Computed values

According to HSE06 on r2SCAN geometries, an O atom (bonded to 1 Ga and 2 Zn at 1.84 to 1.97 Å) in amorphous phase of InGaZnO4 (270 K/ps quench) (quenched sample no. 2, free of defects) (remark: such values missed their lab check; a learned potential made the glass; the sign means little, as η is near 1) has a ¹⁷O quadrupole coupling constant (C_Q) of 3.65 MHz.